Simulation summary

Formula & Space group & Case & experiment & Method & Remark & Result \\
\hline
PtIrTe3 & R-3m & (0001)-oriented surface & - & r2SCAN+rVV10 & - & work function 5.2 eV \\
Hf3Pd4As4 & Immm & (101)-oriented surface & - & r2SCAN meta-GGA & - & work function 5.1 eV \\
Sr3Ag4Sn4 & Immm & - & - & r2SCAN meta-GGA & - & computed bandgap energy 0.0 eV \\
Cu2Ga2Te3Se & C2 & - & - & HSE06 hybrid DFT & - & computed bandgap energy 1.3 eV \\
mullite-type Bi2Al4O9 & - & - & density 6220 kg/m³ & r2SCAN meta-GGA & - & calculated density 6.22 g/cm³; ΔE vs. competing phases -26 meV per atom; cohesive energy 5.62 eV atom⁻¹ \\
Ni2Te3O8 & C2/c & - & - & r2SCAN+U & - & cell volume per atom 14 A^3/atom \\
NbCuGa & Amm2 & (120)-oriented surface & - & r2SCAN meta-GGA & - & E_surf 2.1 J/m2 \\
Sc2TeS & R3m & - & - & r2SCAN meta-GGA & - & calculated density 4.91 g/cm³; ΔE vs. competing phases 41 meV per atom; cohesive energy 5.04 eV atom⁻¹; D(EF) 0.12 per eV per atom \\
TlBC4N4 (thallium tetracyanoborate) & I41/a & (101)-oriented surface & - & r2SCAN meta-GGA & - & E_surf 0.1 J/m2 \\
NaTbSi2O6 & P-1 & - & - & HSE06 hybrid DFT & 4f levels left out & computed smallest direct gap 6.05 eV \\
HgCd4Te5 & R3m & silver interstitial (Ag_{i}) & - & r2SCAN+rVV10 & - & relaxation volume Ω_rel of an interstitial silver atom 18.5 Å³; net cell magnetic moment change ΔM for one added Ag atom 0.00 μB \\
BiScTe3 & Pnma & - & - & HSE06 hybrid DFT & - & computed smallest direct gap 1.29 eV; computed Eg^SOC 0.66 eV \\
YZrN2 & R-3m & dilute W dopant & - & r2SCAN meta-GGA & - & heat of solution of tungsten on the zirconium sublattice 1.45 eV; ΔH_sol(W on Zr site) at saturation 1.45 eV; volume change per W atom substituting for Zr -5.4 Å³ \\
Hf2Co3Ni4 & C2/m & - & - & r2SCAN meta-GGA & - & elongation of the Wulff shape 1.01; degree of flatness of the equilibrium particle shape 1.03; dominant facet family's share of the equilibrium crystal shape (ECS) area 15 %; mean specific surface energy of the Wulff polyhedron 2.50 J/m2; formation energy of a 5 nm nanoparticle -0.109 eV atom⁻¹; equilibrium morphology sphericity 0.96 \\
TaGe2 & Pnma & - & - & r2SCAN meta-GGA & - & lowest E_f (antisite pair) 2.43 eV \\
Fe3GaGe2 & P6/mmm & - & - & r2SCAN meta-GGA & - & average vacancy-set energy 1.83 eV \\
BaHgO2 & R-3m & - & - & HSE06+D3 & - & computed smallest direct gap 3.98 eV; computed Eg^SOC 3.90 eV; calculated density 6.68 g/cm³; ΔE vs. competing phases -153 meV per atom \\
CsDyS2 & P63/mmc & - & - & optB86b-vdW & - & calculated density 5.27 g/cm³; ΔE vs. competing phases -147 meV per atom \\
Pd4Se & P-421c & (102)-oriented surface & - & r2SCAN meta-GGA & - & E_surf 1.1 J/m2 \\
Zr2CdIn & Cmmm & (021)-oriented surface & - & r2SCAN meta-GGA & on (021), with the saddle 0.28 eV below the gas & r2SCAN E_act for surface dissociation of NH3 (gas-phase initial state) 0.00 eV \\
Mn16Si15O45(CO3) & P1 & - & - & r2SCAN+U & - & enthalpy of formation -2.6 eV atom⁻¹ \\
Mg3CdS4 & P-43m & Na on Mg's site & - & the study of a defect (r2SCAN, against HSE06's band edges, with one trapped carrier's self-interaction removed) & - & E_f(defect) at EF = (EV + EC)/2 for the most favorable chemical potentials 0.59 eV \\
Ca2Pt2Sb & C2/c & - & - & r2SCAN meta-GGA & - & computed bandgap energy 0.0 eV \\
Nb2MoB2 & P4/mbm & (221) surface & - & r2SCAN meta-GGA & - & E_surf 3.4 J/m2 \\
chalcopyrite zinc silicon diarsenide & - & (110)-oriented surface, against: water & - & r2SCAN+rVV10 & - & semilocal ionisation potential IP = E_vac − EV 5.20 eV; E_vac − E_CBM (semilocal DFT) 3.84 eV \\
Zr15PdSi16 & C2 & - & - & r2SCAN meta-GGA & - & calculated density 5.70 g/cm³; ΔE vs. competing phases 54 meV per atom; cohesive energy 6.03 eV atom⁻¹; D(EF) 0.33 per eV per atom \\
La4Os6O19 & I23 & - & - & r2SCAN meta-GGA & - & calculated density 8.97 g/cm³; ΔE vs. competing phases -27 meV per atom; cohesive energy 6.18 eV atom⁻¹; D(EF) 0.03 per eV per atom \\
CdAsP & I212121 & - & - & r2SCAN meta-GGA & - & calculated density 5.06 g/cm³; ΔE vs. competing phases 30 meV per atom; cohesive energy 2.59 eV atom⁻¹ \\
AgCu2AsTe4 & I-42m & - & - & r2SCAN meta-GGA & - & DFT-r2SCAN adsorption energy of atomic hydrogen -0.21 eV; DFT-r2SCAN adsorption energy of atomic chlorine -0.46 eV; r2SCAN adsorption energy of H relative to that of Cl 0.25 eV \\
chalcopyrite zinc germanium diarsenide & - & - & - & the study of doping limits (r2SCAN, against HSE06's band edges) & - & EC − EF at the n-type doping limit 0.032 eV; p-type Fermi-level pinning energy above the valence-band maximum -0.39 eV \\
FeB-type LaCu & - & - & - & r2SCAN meta-GGA & - & calculated density 6.84 g/cm³; ΔE vs. competing phases -9 meV per atom; cohesive energy 4.08 eV atom⁻¹; D(EF) 0.60 per eV per atom \\
Ti4GeN2 & Cmcm & (130) surface & - & r2SCAN meta-GGA & - & non-dissociative H2 adsorption energy with the r2SCAN functional -0.49 eV \\